Calculated properties

titanium nitride, -3% biaxial strain in the (001) plane by PET-OMAD-S (machine-learned potential) (remark: without LO-TO splitting) → highest optical phonon frequency at Γ 618 cm⁻¹
AgInS2 (space group R-3m) by PBE+D3(BJ) (remark: without LO-TO splitting) → highest optical phonon frequency at Γ 263 cm⁻¹